PbSi2Ge3 (C222_1) by DFT-LDA → theoretical electronic band gap 0.00 eV
rhombohedral barium metatitanate by DFT-LDA → energy relative to the P4mm phase -0.53 meV per atom